{"compound": "clean Ru(0001)", "system": "(1-ethyl-1,4-cyclohexadiene)(ethylbenzene)ruthenium adsorbed on a full inhibitor layer of (dimethylamino)trimethylsilane (bound by SiMe3(NMe2) → SiC5H14N* + ½ H2; 1.9 per nm²), less one molecule per cell,, 1.57 nm² cell, gas at 10 Pa", "method": "transition-state theory on r²SCAN+rVV10", "remark": "not checked against measurements; with estimated vibrations", "log10 of the equilibrium fractional coverage by the intact molecule, ignoring reactions (250 °C)": 0.0}
{"compound": "bare W(110)", "system": "HfCl4 adsorbed on a full inhibitor layer of butylamine (bound by BuNH2 → C4H10N* + ½ H2; 6.1 per nm²), less one molecule per cell,, 1.48 nm² cell, gas at 10 Pa", "method": "transition-state theory on optB88-vdW//r²SCAN+rVV10", "remark": "not checked against measurements; with estimated vibrations", "log10 of the equilibrium fractional coverage by the intact molecule, ignoring reactions (250 °C)": -8.1}
{"compound": "amorphous Si3N4 surface with 4.3 F atoms and 4.3 NH groups per nm²", "system": "RuO4 adsorbed, 1.16 nm² cell, gas at 10 Pa", "method": "transition-state theory on r²SCAN+rVV10", "remark": "not checked against measurements; one patch of a glass that a learned potential made; the slab has a lower form", "log10 of the equilibrium fractional coverage by the intact molecule, ignoring reactions (250 °C)": -6.4}
{"compound": "amorphous HfO2 film surface with an areal OH density of 6.7/nm²", "system": "acetic acid adsorbed, 1.19 nm² cell, gas at 10 Pa", "method": "transition-state theory on optB88-vdW//r²SCAN+rVV10", "remark": "not checked against measurements; one patch of a glass that a learned potential made", "log10 of the equilibrium fractional coverage by the intact molecule, ignoring reactions (250 °C)": -1.3}
{"compound": "clean Mo(110)", "system": "tricarbonyl(2,3-dimethylbutadiene)ruthenium adsorbed, 1.12 nm² cell, gas at 10 Pa", "method": "transition-state theory on optB88-vdW//r²SCAN+rVV10", "remark": "not checked against measurements", "log10 of the equilibrium fractional coverage by the intact molecule, ignoring reactions (250 °C)": 0.0}
{"compound": "amorphous SiO2 film surface with an areal OH density of 4.1/nm²", "system": "GeCl4 adsorbed, 1.45 nm² cell, gas at 10 Pa", "method": "transition-state theory on optB88-vdW//r²SCAN+rVV10", "remark": "not checked against measurements; one patch of a glass that a learned potential made; the reference surface relaxed to a lower form; the slab has a lower form", "log10 of the equilibrium fractional coverage by the intact molecule, ignoring reactions (250 °C)": -5.0}
{"compound": "clean Cu(111)", "system": "WCl5 adsorbed, 0.88 nm² cell, gas at 10 Pa", "method": "transition-state theory on optB88-vdW//r²SCAN+rVV10", "remark": "not checked against measurements", "log10 of the equilibrium fractional coverage by the intact molecule, ignoring reactions (250 °C)": 0.0}
{"compound": "amorphous Al2O3 film surface with an areal OH density of 7.2/nm²", "system": "bis(ethylcyclopentadienyl)ruthenium adsorbed on a full inhibitor layer of aniline (bound by aniline + OH* → C6H6N* + H2O; 4.5 per nm²), 1.11 nm² cell, gas at 10 Pa", "method": "transition-state theory on rev-vdW-DF2//r²SCAN+rVV10", "remark": "not checked against measurements; one patch of a glass that a learned potential made; the slab has a lower form; with estimated vibrations", "log10 of the equilibrium fractional coverage by the intact molecule, ignoring reactions (250 °C)": -9.4}